{"formula": "Ti3Mo3Ru7", "sg": "R3m", "xc": "DFT (PBEsol)", "density of states within about 0.4 eV of the Fermi level [states/eV per atom]": 1.214}
{"formula": "Pd-In compound PdIn2", "sg": "C2/m", "case": "Ge substituting for In (Ge_{In}) (11-fold site), 1/24 substitution", "xc": "hybrid DFT (HSE06)", "density of states within about 0.4 eV of the Fermi level [states/eV per atom]": 0.313}
{"formula": "K2Mo3As3", "sg": "P-6m2", "xc": "GAM", "density of states within about 0.4 eV of the Fermi level [states/eV per atom]": 0.529}
{"formula": "PtSbAs", "sg": "P2_1/c", "xc": "TM", "density of states within about 0.4 eV of the Fermi level [states/eV per atom]": 0.212}
{"formula": "Ti-Mn-Fe compound TiMnFe4", "sg": "F-43m", "case": "Nb substituting for Ti (Nb_{Ti}), 1/4 substitution", "xc": "r2SCAN+rVV10", "remark": "doubtful", "density of states within about 0.4 eV of the Fermi level [states/eV per atom]": 0.535, "spin polarisation near the Fermi level [%]": -0.20, "net spin moment of the cell [μB]": 46.29, "largest spin moment on one atom [μB]": 3.646}
{"formula": "In4Ga3AlSe8", "sg": "P-42m", "case": "Zn substituting for In, 1 in 8", "xc": "r2SCAN+rVV10", "density of states within about 0.4 eV of the Fermi level [states/eV per atom]": 0.080}
{"formula": "Sc3SiC", "sg": "Pm-3m", "case": "neutral C on the Si site (C_{Si}), 35-atom supercell", "xc": "HISS", "density of states within about 0.4 eV of the Fermi level [states/eV per atom]": 0.416}
{"formula": "copper bismuth oxide (Cu6BiO8)", "sg": "Fm-3m", "case": "neutral missing O atom (v_{O}), 30-atom supercell", "xc": "HSE12s", "density of states within about 0.4 eV of the Fermi level [states/eV per atom]": 0.396}
{"formula": "ordered YGa1.5Al1.5", "sg": "Pmmm", "xc": "DFT (r2SCAN)", "density of states within about 0.4 eV of the Fermi level [states/eV per atom]": 0.329}
{"formula": "Ta3V2CN4", "sg": "P-6m2", "case": "Ti substituting for Ta (site 1 of 2), 1 in 12", "xc": "DFT (PBEsol)", "density of states within about 0.4 eV of the Fermi level [states/eV per atom]": 0.456}
{"formula": "Y-Pt-Zn compound YPt2Zn", "sg": "P4/mmm", "case": "neutral Pt on the Y site (Pt_{Y}), 32-atom supercell", "xc": "hybrid DFT (HSE06)", "density of states within about 0.4 eV of the Fermi level [states/eV per atom]": 0.234}
{"formula": "ruthenium platinum palladium silicide (Ru3PtPd2Si3)", "sg": "Pm", "case": "neutral missing Ru atom (v_{Ru}) (next to 3 Pd, 2 Pt, 3 Ru and 5 Si), 36-atom supercell", "xc": "MS0", "density of states within about 0.4 eV of the Fermi level [states/eV per atom]": 0.586}
{"formula": "VMo4Si3", "sg": "I4/mcm", "xc": "DFT (PBEsol)", "density of states within about 0.4 eV of the Fermi level [states/eV per atom]": 0.627}
{"formula": "Y-Pt-Ag-In compound Y3Pt2AgIn3", "sg": "P31m", "case": "neutral In interstitial (In_{i}), 27-atom supercell", "xc": "hybrid DFT (HSE06)", "density of states within about 0.4 eV of the Fermi level [states/eV per atom]": 0.331}
{"formula": "VSnS3Te", "sg": "P3m1", "case": "neutral missing vanadium atom (Va_{V}), 24-atom supercell", "xc": "DFT-LDA", "density of states within about 0.4 eV of the Fermi level [states/eV per atom]": 0.517, "net spin moment of the cell [μB]": 0.000, "largest spin moment on one atom [μB]": 0.000}
{"formula": "strontium magnesium palladium antimonide (Sr2MgPd4Sb3)", "sg": "P-4m2", "xc": "DFT (PBEsol)", "density of states within about 0.4 eV of the Fermi level [states/eV per atom]": 0.431}